DFT results

According to r2SCAN with HSE06 band edges, a C-on-O substitution (CO) in BaSi(PO4)2 (#12) (Wyckoff position 8j (0.02, 0.25, 0.33)) (remark: further charges may be stable) has an ε(4+/2+) − E_v of 1.04 eV and an E_c − ε(4+/2+) of 6.35 eV.

At the r2SCAN with HSE06 band edges level, a vacancy (VSi) in diamond cubic Si (#227) (remark: In silicon the first supercell misses the pairing of the vacancy's bonds. The larger one starts from its structures, and may miss that too, so +1 can come out stable, which it isn't) shows an ε(0/-) − E_v of 0.85 eV and an E_c − ε(0/-) of 0.30 eV.